{"formula": "cubic ordered Mg0.75Hg0.25S", "sg": "No. 215", "xc": "r²SCAN-L", "electron effective mass [m₀]": 0.24}
{"formula": "hexagonal BI3", "sg": "No. 176", "case": "external pressure of 8 GPa", "xc": "rev-vdW-DF2", "electron effective mass [m₀]": 0.61}
{"formula": "SrHfGe2O6", "sg": "F-43m", "xc": "TASK", "remark": "doubtful", "electron effective mass [m₀]": 0.40}
{"formula": "rhombohedral CaHfS3", "sg": "No. 148", "xc": "vdW-DF2", "electron effective mass [m₀]": 1.23}
{"formula": "tetragonal ordered SrTe0.25Se0.75", "sg": "No. 123", "xc": "r²SCAN-L", "remark": "doubtful", "electron effective mass [m₀]": 0.39}
{"formula": "CaIrO3-type GeMgO3", "case": "-0.5% isotropic strain within the (001) plane", "xc": "r2SCAN", "electron effective mass [m₀]": 0.31}
{"formula": "triclinic C6H18N8O6Te2", "sg": "No. 2", "xc": "OFR2", "electron effective mass [m₀]": 2.73}
{"formula": "triclinic C9H5N", "sg": "No. 2", "case": "(001) plane strained biaxially by +1.5%, remaining dimensions unchanged", "xc": "HSE06+D3(BJ)", "electron effective mass [m₀]": 2.05}
{"formula": "monoclinic CsGaSe3", "sg": "No. 9", "case": "+4.5% [100]/[010] shear strain", "xc": "r2SCAN", "remark": "doubtful", "electron effective mass [m₀]": 0.98}
{"formula": "monoclinic As2Ga2ORb2", "sg": "No. 12", "xc": "PBEsol", "electron effective mass [m₀]": 0.25}
{"formula": "rhombohedral Bi2Se6Sr3", "sg": "No. 166", "case": "+1.2% strain applied along the [1-100] axis", "xc": "rev-vdW-DF2", "electron effective mass [m₀]": 0.22}
{"formula": "rhombohedral ordered AlP0.2Sb0.8", "sg": "No. 160", "case": "(0001) plane strained biaxially by +1.5%, remaining dimensions unchanged", "xc": "r2SCAN", "electron effective mass [m₀]": 0.17}
{"formula": "hexagonal Hg2IN", "sg": "No. 194", "xc": "HSE06", "electron effective mass [m₀]": 0.22}
{"formula": "triclinic As2Br3Fe2N3", "sg": "No. 1", "case": "using the Fe2P2N3Br3 cell parameters", "xc": "rVV10", "remark": "doubtful", "electron effective mass [m₀]": 4.03}
{"formula": "Mg2GeS4", "sg": "P-3m1", "case": "on the lattice of Mg2SiS4", "xc": "GLLB-SC", "electron effective mass [m₀]": 0.34}
{"formula": "Pb5CdSn2S8", "sg": "Cm", "xc": "PBEsol", "remark": "doubtful: the gap is so narrow that the bands may be inverted", "electron effective mass [m₀]": 0.19}
{"formula": "monoclinic Br2Ga", "sg": "No. 8", "xc": "r²SCAN+rVV10", "remark": "doubtful: two programs disagree under rev-vdW-DF2", "electron effective mass [m₀]": 0.73}
{"formula": "monoclinic ClOSc", "sg": "No. 12", "xc": "rVV10", "electron effective mass [m₀]": 3.40}
{"formula": "orthorhombic AlAsGa4P4", "sg": "No. 44", "case": "+4.5% [100]/[010] shear strain", "xc": "r2SCAN", "electron effective mass [m₀]": 0.34}
{"formula": "monoclinic Ag2HgS3SeSi", "sg": "No. 8", "xc": "PBEsol", "electron effective mass [m₀]": 0.12}
{"formula": "ZnGaAlS4", "sg": "I-4", "xc": "optB88-vdW", "electron effective mass [m₀]": 0.26}
{"formula": "trigonal CdCoCsH6", "sg": "No. 149", "case": "external pressure of 3 GPa", "xc": "MN12-L", "electron effective mass [m₀]": 0.65}
{"formula": "AgBGe4N4", "sg": "P-43m", "xc": "HSE06", "electron effective mass [m₀]": 0.56}
{"formula": "tetragonal AsGa5P2Sb2", "sg": "No. 119", "case": "-3% isotropic strain within the (001) plane", "xc": "PBEsol", "remark": "doubtful: the gap is so narrow that the bands may be inverted", "electron effective mass [m₀]": 0.04}
{"formula": "Ca2PbCl6", "sg": "P-31m", "xc": "PBEsol+D3(BJ)", "electron effective mass [m₀]": 2.32}
{"formula": "tetragonal AlKSe2", "sg": "No. 140", "xc": "PBEsol", "electron effective mass [m₀]": 0.21}
{"formula": "2H delafossite CuO2Y", "case": "-4.5% isotropic strain within the (0001) plane", "xc": "PBEsol", "electron effective mass [m₀]": 0.65}
{"formula": "CdTe", "xc": "PBEsol", "electron effective mass [m₀]": 0.05, "expt.": "electron mass 0.096 m_e (298 K, density-of-states)"}
{"formula": "hexagonal C3In3Sc", "sg": "No. 194", "xc": "r2SCAN", "electron effective mass [m₀]": 0.11}
{"formula": "trigonal S2Se2SnZr", "sg": "No. 156", "case": "-1.2% isotropic strain within the (0001) plane", "xc": "LDA", "electron effective mass [m₀]": 0.38}
{"formula": "tetragonal ordered In0.8Ga0.2P", "sg": "No. 82", "xc": "r²SCAN+SOC", "electron effective mass [m₀]": 0.09}
{"formula": "monoclinic C12H6N2O2S2", "sg": "No. 14", "case": "external pressure of 4 GPa", "xc": "rVV10", "remark": "doubtful", "electron effective mass [m₀]": 1.67}